Simulation summary

When the Fe_Mo defect in hexagonal Mo₂WZrS₈ (P6̄m2) (1 in 6) is calculated with r2SCAN (remark: doubtful: it includes the strain energy of another functional's geometry), the substitution energy is 3.4 eV.
When the W_Ta defect (site 2 of 2) in triclinic VTi₂Ta₃C₆ (P1̄) (1 in 6) is calculated with SCAN+rVV10 (remark: doubtful: it includes the strain energy of another functional's geometry), the substitution energy is 1.6 eV.
We ran r2SCAN on the Mo_W defect in tetragonal Rh₉WSc₂ (P4/mmm) (1 in 4) and found that its substitution energy is 0.1 eV.
We ran PET-OMat-S (machine-learned potential) on Pd substituting for Pt in CoPt3 (Pm-3m) (1 in 24) and found that its substitution energy is 0.1 eV.
When the Ga_In defect (site 1 of 2) in tetragonal In₃CuAu₁₂ (P4/mmm) (1 in 6) is calculated with HSE06, the substitution energy is 0.3 eV.
We ran HSE06 on Si substituting for Ga (next to 1 P and 3 Sb) in Ga8P3As2Sb3 (P3m1) (1 in 24) and found that its substitution energy is 1.2 eV.
We ran PBEsol on N substituting for O (site 1 of 3) in Ca2Co3O8 (C2/m) (1 in 16) and found that its substitution energy is 3.2 eV.
We ran AM05 on Cd substituting for Mg in MgTiZn6 (P4/mmm) (1 in 4) (remark: doubtful: it includes the strain energy of another functional's geometry) and found that its substitution energy is 0.5 eV.
When the Ag_Zr defect in 1T-zirconium(IV) telluride (P3̄m1) (1 in 9) is calculated with r2SCAN+rVV10, the substitution energy is 4.3 eV.
When Al substituting for Zn (site 1 of 4) in MgZnSe2 (Cm) (1 in 8) is calculated with SevenNet-0 (machine-learned potential), the substitution energy is -0.4 eV.
When the In_Mg defect in tetragonal Au₂Mg₂Ca (I4/mmm) (1 in 10) is calculated with r2SCAN, the substitution energy is 0.1 eV.
We ran PET-OMat-S (machine-learned potential) on the Pd_Si defect in A15 Nb₃Si (Pm3̄n) (1 in 8) and found that its substitution energy is 0.9 eV.
When the Sn_Al defect (site 1 of 3) in monoclinic Al₃Ga₅As₇Sb (Pm) (1 in 6) is calculated with LDA (remark: doubtful), the substitution energy is 1.5 eV.
We ran HSE06 on the Sc_Ca defect (site 3 of 3) in trigonal Cu₄Ca₃Sr (P3m1) (1 in 12) and found that its substitution energy is 0.5 eV.
When the Sc_Ru defect in B2 ruthenium monoaluminide (Pm3̄m) (1 in 16) is calculated with r2SCAN+SOC, the substitution energy is 0.4 eV.
We ran r2SCAN on the Se_Ag defect in delafossite silver indium oxide (R3̄m) (1 in 16) and found that its substitution energy is 0.9 eV.